Simulation summary

DFT-r2SCAN gives Cs2RuO2Cl4 (No. 139) a calculated band gap of 1.69 eV.

PBEsol+DMFT predicts that Hf2MnIr (110) (No. 123) (9.0 Å thick film) has a calculated band gap of 0.00 eV.

DFT-HSE06 predicts that Ta3V2Mo3 (010) (No. 71) (11.2 Å thick film) has a calculated band gap of 0.00 eV.

DFT-r2SCAN gives MgAg2SnSe4 (No. 121) a calculated band gap of 0.45 eV.

DFT-HSE06 gives MgCuP (10-10) (No. 189) (21.7 Å thick film) a calculated band gap of 0.40 eV.

DFT-HSE06 predicts that RhPd5 (110) (No. 123) (7.7 Å thick film) has a calculated band gap of 0.00 eV.

DFT-HSE06 gives Sc2Hf3ZrZn6 (No. 107) a calculated band gap of 0.00 eV.

HISS predicts that AgPbSeF (101) (No. 129) (11.2 Å thick film) has a calculated band gap of 2.10 eV.

AM05 gives a (110)-oriented slab of Pd4AuCu (approximately 12 Å thick, with Cd on the outermost Au sites) a calculated band gap of 0.00 eV.

HISS+SOC predicts that TaNb2 (I4/mmm) has a calculated band gap of 0.00 eV.

HISS gives a 2D form of In2SiS2Se (No. 2) (2-layer-thick film) a calculated band gap of 2.26 eV.

DD-PBE0 gives Sr4ZnCdGe4O2S12 (No. 81) a calculated band gap of 4.18 eV.

mTASK gives KNaMnH6 (F-43m) a calculated band gap of 4.70 eV.

HISS+SOC gives Ag2Sn (100) (No. 139) (7.3 Å thick film) a calculated band gap of 0.00 eV.

HSE12 predicts that Sc3SiTe2 (010) (No. 12) (18.0 Å thick film) has a calculated band gap of 0.00 eV.

DFT-HSE06 predicts that CaHf4Zn5 (110) (No. 123) (7.0 Å thick film) has a calculated band gap of 0.00 eV.